Compound; Symmetry; Case; Functional; Remark; net spin magnetisation per cell [μB]; Maximum local spin moment [μB]
In2Ga2SSe3; P3m1; Ge substituting for Ga (site 2 of 2), 1 in 8; PBE+D3(BJ); doubtful: the moment doesn't fit the electron count, so bands are partly filled on this k-mesh; 0.735; 0.095
GaPO4; I-4; neutral P interstitial, 30-atom cell; DFT-PBEsol; -; 1; 0.252
BiGaO3; #161; N_O defect, 16.7% N; WC; -; 0.997; 0.452
argutite (GeO2); -; Fe_Ge defect, 1 in 8; DFT-PBEsol; -; 2; 1.606